With PBE, we obtain for LaHfBO5 (C2) a calculated minimum vertical gap between the valence and conduction bands of 3.84 eV.

Calculations on Al(SO4)F (C2/c) with HSE06 yield a calculated minimum vertical gap between the valence and conduction bands of 8.40 eV and a mass per unit volume of 3.05 g cm⁻³.